First-principles data

Within r2SCAN, Ag diffusion by exchange with a vacancy in wolfram in Pm-3n, #223 (on W's site, paired with a vacancy of W) is found to have a Bader charge of Ag (at the transition state) of -0.53 e, a magnetic moment of Ag (at the transition state) of 0 μB, a relaxation volume (at the transition state) of -4.2 Å³ and a shortest Ag-W distance (at the transition state) of 2.59 Å.

Migration of the Ag interstitial in titanium disilicide in Cmcm, #63 (axes a < c < b) was studied in r2SCAN, where its Bader charge of Ag (at the transition state) equals -0.76 e, its magnetic moment of Ag (at the transition state) equals 0 μB, its relaxation volume (at the transition state) equals 29.2 Å³, its shortest Ag-Si distance (at the transition state) equals 2.36 Å and its shortest Ag-Ti distance (at the transition state) equals 2.66 Å.